First-principles data

Within DFT (r2SCAN), an O atom (bonded to 1 In, 1 Ga and 2 Zn; 3.23 Å from the defect) at interstitial H (charge -1; as H on metal; nearest metals Zn at 1.8 Å, In at 2.0 Å, In at 2.4 Å, Ga at 2.7 Å and Ga at 2.7 Å) in melt-quenched amorphous InGaZnO4 (quench rate 3 K/ps) (remark: not checked against measurements; a learned potential made the glass; usually not the lowest form at this charge; without the cell's charged background, about 0.2 eV higher per unit of positive charge; with the core hole its sign may differ) is found to have an initial-state O 1s binding-energy shift (relative to its element's mean in the defect-free film) of 0.33 eV and an initial-state O 1s binding-energy shift (relative to the same atom without the defect) of -0.05 eV. An O atom (bonded to 2 In, 1 Ga and 1 Zn; 4.00 Å from the defect) at an O vacancy holding two H (charge +2; as one H on metal and a hydroxyl; the missing O was bonded to 3 In; nearest metals In at 2.1 Å, In at 2.5 Å, Zn at 2.8 Å, In at 2.9 Å and Zn at 3.4 Å) in amorphous phase of In-Ga-Zn-O with 4:2:3 cation stoichiometry was studied in DFT (r2SCAN) (remark: not checked against measurements; a learned potential made the glass; without the cell's charged background, about 0.2 eV higher per unit of positive charge; with the core hole its sign may differ), where its initial-state O 1s binding-energy shift (relative to its element's mean in the defect-free film) equals 0.45 eV and its initial-state O 1s binding-energy shift (relative to the same atom without the defect) equals 0.24 eV. Within DFT (r2SCAN), an O atom (bonded to 3 In; 3.83 Å from the defect) at interstitial H (charge -1; as H on metal; nearest metals In at 1.9 Å, In at 2.0 Å, Ga at 2.6 Å, Ga at 3.1 Å and In at 3.1 Å) in amorphous phase of In-Ga-Zn-O with 2:2:1 cation stoichiometry (remark: not checked against measurements; a learned potential made the glass; usually not the lowest form at this charge; without the cell's charged background, about 0.2 eV higher per unit of positive charge; with the core hole its sign may differ) is found to have an initial-state O 1s binding-energy shift (relative to its element's mean in the defect-free film) of -0.10 eV and an initial-state O 1s binding-energy shift (relative to the same atom without the defect) of -0.05 eV.